Task: estimate the r²SCAN+SOC result for Be2 S3 Te2 Zn3 in R3m ([0001]–[11̄00] shear strain: +3.6%).
Answer: electron effective mass 0.23 m_e

Q: What does r²SCAN give for CoCu in R-3m?
A: The density of states within about 0.2 eV of the Fermi energy is 0.535 states/eV per atom, the mean Fermi velocity ⟨v_F⟩ is 5.261 10⁵ m/s, the spin polarisation in the vicinity of the Fermi level is -49.94 % and the maximum local spin moment is 1.852 μB.

Q: What does PET-OMAD-S (machine-learned potential) give for Hf4 Se3 Te1 in C2?
A: The cell volume per atom is 19.9 Å³ per atom.

Task: estimate the r²SCAN result for I3 Np1 in P6₃/m (remark: not the ground state; doubtful).
Answer: min. optical phonon freq. at Γ (imag. as negative) 44.67 cm-1

Task: estimate the r²SCAN result for Cu2 Hg1 S2 Se1 Si1 Te1 in P1 (biaxial ε_∥ = -1.5%, (001) plane).
Answer: energy difference ΔE with respect to the unstrained lattice 2.381 meV per atom and average in-plane normal stress (+ tensile, − compressive) -1.114 GPa

Q: What does PBEsol+D3(BJ) give for Al2 S4 Te1 in C2/m?
A: The calculated minimum direct band gap is 1.686 eV.

Task: estimate the MS-PBEl result for S2 Zr1 in P6₃/mmc.
Answer: onset energy of strong light absorption (abs. coeff. 10/μm) 1.454 eV, optical reflectivity at a wavelength of 589 nm 29.43 %, refractive index n (λ = 589 nm) 3.032, extinction coefficient κ (λ = 589 nm) 0.963, refractive index n (λ = 193 nm) 2.117 and extinction coefficient κ (λ = 193 nm) 1.919
As measured, S2 Zr1 (P-3m1) has a refractive index of 1.74 (at 589 nm, least principal value).

Q: What does r²SCAN give for CdZn4SSe4 in I-4m2?
A: The calculated minimum direct band gap is 1.670 eV.

Task: estimate the r²SCAN result for reidite (ZrSiO₄) (at a pressure of 4 GPa).
Answer: calculated E_g 4.80 eV
When ZrSiO4 (body-centred tetragonal, I41/amd) at ambient pressure is measured, the band gap is 6.5 eV (approximate experimental value).

Task: estimate the r²SCAN+D3(BJ) result for Al2 As1 Ga2 P3 in P3m1 (remark: doubtful: it includes the strain energy of another functional's geometry).
Answer: heat of formation -0.58 eV per atom

Q: What does r²SCAN give for Mg1 O1 P1 Sm1 in R3̄m?
A: The density of states within about 0.2 eV of the Fermi energy is 0.521 states/eV per atom, the spin polarisation in the vicinity of the Fermi level is 95.92 % and the maximum local spin moment is 4.921 μB.

Task: estimate the SCAN result for Hf2 N4 Ti1 Zr1 in C2/m (biaxial ε_∥ = -1.5%, (100) plane).
Answer: density of states within about 0.2 eV of the Fermi energy 0.348 states/eV per atom

Task: estimate the PBEsol result for Ag6 Al1 Mg1 in P4/mmm (remark: without LO-TO splitting).
Answer: highest phonon wavenumber at q = 0 (without LO–TO splitting) 235 cm-1

Task: estimate the r²SCAN result for Ga1 Mg2 Zr1 in I4/mmm (at the lattice parameters of ZrIn₂Ga).
Answer: average distance from each atom to its closest neighbor 2.904 Å and average distance from the Mg site to its 12 nearest neighbors 3.097 Å

Task: estimate the r²SCAN+D3(BJ)-ATM result for Ca1 Cs2 S4 Zn2 in C2/m (uniaxially strained by +1% along [010]).
Answer: calculated E_g 3.14 eV

Task: estimate the HISS result for Ag2 Ba1 Si1 in R3m (at the lattice parameters of BaCu₂Si).
Answer: calculated E_g 0.00 eV